First-principles data

A (001)-oriented surface of BaPdGe (P213) (film thickness 10.1 Å) was studied in MACE-MPA-0 (machine-learned potential), where its surface energy per unit area equals 0.7 J m-2.
Within DFT (r2SCAN), the (110) surface of Pb4SnSSe4 (I4/m) (13.5 Å film) is found to have a surface energy per unit area of 0.3 J m-2.
A (100)-oriented surface of Ba6CaMg (I4/mmm) (film thickness 6.4 Å) was studied in DFT (r2SCAN), where its surface energy per unit area equals 0.3 J m-2.
Within DFT-PBEsol, the (100) surface of Ni3Sn2Sb (Cmcm) (17.7 Å film) is found to have a surface energy per unit area of 1.4 J m-2.